Computed values

We ran r²SCAN+rVV10 on C12H22B12Cl12N4 [P-1] and found that its effective mass of electrons at an angle of 18° to the crystallographic c axis is 0.89 m_0, its me* at 18° from [1−10] is 1.1 m_0 and its me* at 17° from [111] is 1.5 m_0.
We ran r2SCAN meta-GGA on Mg4RhCu3 [P4/mmm] and found that its mean net atomic charge of Mg from Bader analysis is 1.56 e, its mean net atomic charge of Rh from Bader analysis is -2.23 e and its mean net atomic charge of Cu from Bader analysis is -1.34 e.
When SrPdPtBi2 [P21/m] is calculated with r²SCAN+rVV10, the 4d-projected local density of states at the Fermi level per eV per strontium atom is 0.33, the 4d-projected local density of states at the Fermi level per eV per palladium atom is 0.32, the 5d-projected local density of states at the Fermi level per eV per platinum atom is 0.27, the 6s-projected local density of states at the Fermi level per eV per bismuth atom is 0.048 and the 6p-projected local density of states at the Fermi level per eV per bismuth atom is 0.48.
When La4AsSe3 [I4/mmm] is calculated with r²SCAN+rVV10, the spectral reflectance R(λ) at 450 nm is 19 %, the spectral reflectance R(λ) at 550 nm is 19 %, the spectral reflectance R(λ) at 633 nm is 10 % and the spectral reflectance R(λ) at 650 nm is 10 %.
We ran r2SCAN meta-GGA on ZrTiIr2 [Cmcm] and found that its shear modulus is 64.5 GPa, its elastic modulus (E) is 175 GPa, its transverse contraction ratio is 0.36, its D_calc is 13 g/cm³, its bulk modulus is 199 GPa and its universal elastic anisotropy (AU) is 2.7.
When NiThF6 [Fm-3m] is calculated with r²SCAN+U, the ⟨V_Bader⟩(Ni) is 8.8 Å^3, the ⟨V_Bader⟩(Th) is 18.8 Å^3 and the ⟨V_Bader⟩(F) is 17.0 Å^3.
When CaAg2SnBr6 [R-3] is calculated with HSE06 hybrid DFT, the calculated lowest direct bandgap is 3.83 eV, the calculated SOC-corrected band gap is 3.64 eV and the calculated lowest direct bandgap including spin-orbit interaction is 3.72 eV.
We ran r2SCAN meta-GGA on Th6AsSe2S3 [C2/m] and found that its spectral reflectance R(λ) at 450 nm is 22 %, its spectral reflectance R(λ) at 550 nm is 61 %, its spectral reflectance R(λ) at 633 nm is 72 % and its spectral reflectance R(λ) at 650 nm is 74 %.